DFT results

ordered FeTe0.25S1.75 (No. 146) | LDA (remark: doubtful: it includes the strain energy of another functional's geometry) | ΔH_mix relative to FeTe2 (Pa-3) and FeS2 (Pa-3) 93.53 meV/atom